ordered Sn0.125Ge0.875O (No. 8)
functional: rVV10
mean electron mass: 0.44 m_e

BN (boron nitride) (No. 187), +3% biaxial strain parallel to (0001)
functional: GFN1-xTB (tight binding)
remark: doubtful
mean electron mass: 1.57 m_e

NbScSr2O6 (No. 139)
functional: WC
mean electron mass: 0.57 m_e

ScAlN2 (Cm), -1.5% biaxial strain in the (010) plane
functional: DFT (r2SCAN)
remark: doubtful
mean electron mass: 1.24 m_e